First-principles data

* monoclinic Ta<sub>4</sub>Ge<sub>3</sub>P (space group C2): PBEsol (remark: doubtful: the cell and its end members may not have kept one structure) excess enthalpy over a mechanical mixture of I41md TaGe and I41md TaP 2.686 meV/atom